Ge substituting for Cu at the Σ5 (310)[001] symmetric tilt grain boundary in fcc Cu (one Ge atom per 0.20 nm² of boundary, pulled along its normal at 0 K with the lateral lattice held, 40-site bicrystal 3.6 Å across at its narrowest with boundaries 12 Å apart, strain counted from the clean bicrystal's length, tension positive) was studied in RPBE (remark: not fully relaxed), where its normal traction at 14.25% strain equals 7.0 GPa and its normal traction at 15% strain equals 6.0 GPa.